Computed values

Compound  Space group  System  Method  Remark  Lattice thermal conductivity at 200 K [W/(m K)]  Lattice thermal conductivity at 400 K [W/(m K)]  Lattice thermal conductivity at 600 K [W/(m K)]
sapphire (Al<sub>2</sub>O<sub>3</sub>)  -  point defect N<sub>O</sub>, neutral defect, S = 1/2, concentration 1 × 10²⁰ cm⁻³, directionally averaged  r²SCAN + T-matrix and Boltzmann transport  this method missed its lab check; leaves out scattering by the defect's spin or reorientation  73.7  26.4  16.8
4H-SiC  P6<sub>3</sub>mc, no. 186  carbon monovacancy (V_C), 4H polytype, quasicubic carbon site, +2 charge state, defect density 1 × 10²⁰ cm⁻³, without phonon-electron scattering, orientational average  HSE06 (partly with r²SCAN force constants) + T-matrix and Boltzmann transport  the same calculation in r2SCAN missed its lab check on dopants that give free carriers; the defect's scattering is probably a little low; from a small supercell, whose images affect the defect strongly; a lower structure may have been missed; this charge state may not be the stable one  320  140  96.2
MgO  Fm-3m  K on Mg's site, charge -1, no free-carrier scattering, 1e20 defects/cm³  PBEsol (partly with r²SCAN force constants) + T-matrix and Boltzmann transport  the same calculation in r2SCAN missed its lab check on dopants that give free carriers; the defect's scattering is probably a little low  64.4  32.4  21.2
InP  -  point defect Ti<sub>In</sub>, defects of charge +1 at 1 × 10²⁰ cm⁻³, no scattering by free electrons or holes  r²SCAN + T-matrix and Boltzmann transport  this method missed its lab check on dopants that give free carriers; the defect's scattering is probably a little low  38.6  22.3  15.5
beta-Ga2O3  C2/m  H on O's site, threefold (two tetrahedral Ga neighbors) O site, charge +1, no free-carrier scattering, 1e20 defects/cm³, averaged over directions  HSE06 (partly with r²SCAN force constants) + T-matrix and Boltzmann transport  the same calculation in r2SCAN missed its lab check on dopants that give free carriers; the defect's scattering is probably a little low  23.9  11.0  7.25
C  Fd-3m, no. 227  substitutional vanadium, neutral charge state, 1 unpaired electron, defect concentration 1 × 10²⁰ cm⁻³  r²SCAN + T-matrix and Boltzmann transport  this method missed its lab check; leaves out scattering by the defect's spin or reorientation; rough, as its electronic state depends on the k-points  779  439  390
ZnInGaO<sub>4</sub>  R3m, no. 160  point defect B<sub>Ga</sub>, ordered model, q = 0, defect density 1e20 cm⁻³, orientational average  r²SCAN + T-matrix and Boltzmann transport  this method missed its lab check; the real, disordered material conducts heat much less well  33.2  15.0  9.86
diamond cubic Si  Fd-3m  interstitial Mo, neutral, 1e20 defects/cm³  HSE06 (partly with r²SCAN force constants) + T-matrix and Boltzmann transport  the same calculation in r2SCAN missed its lab check; from a small supercell, whose images affect the defect strongly  102  57.5  41.7
zinc blende BP  F-43m, no. 216  point defect O<sub>P</sub>, neutral charge state, 1 unpaired electron, defect concentration 1 × 10²⁰ cm⁻³  r²SCAN + T-matrix and Boltzmann transport  this method missed its lab check; leaves out scattering by the defect's spin or reorientation  385  183  127
AlN  -  point defect Ti<sub>Al</sub>, neutral defect, S = 1/2, concentration 1 × 10²⁰ cm⁻³, directionally averaged  PBEsol (partly with r²SCAN force constants) + T-matrix and Boltzmann transport  the same calculation in r2SCAN missed its lab check; leaves out scattering by the defect's spin or reorientation; the force constants are rough; sensitive to a small gap between the defect's levels  206  112  78.8
bixbyite In2O3  Ia-3  Co on In's site, S6-symmetric In site, neutral, 1e20 defects/cm³  PBEsol (partly with r²SCAN force constants) + T-matrix and Boltzmann transport  the same calculation in r2SCAN missed its lab check  20.1  8.83  5.92
GaAs  -  point defect Hf<sub>Ga</sub>, defects of charge +1 at 1 × 10²⁰ cm⁻³, no scattering by free electrons or holes  r²SCAN + T-matrix and Boltzmann transport  this method missed its lab check on dopants that give free carriers; the defect's scattering is probably a little low  30.1  17.6  12.5
wurtzite GaN  P63mc  P on N's site, neutral, 1e20 defects/cm³, averaged over directions  PBEsol (partly with r²SCAN force constants) + T-matrix and Boltzmann transport  the same calculation in r2SCAN missed its lab check  235  113  76.1